With RPBE, we obtain for atomic S adsorbed on bare Cu(111) (coverage 1.14 per nm²) a shortest bond from adsorbate S to surface Cu of 2.24 Å.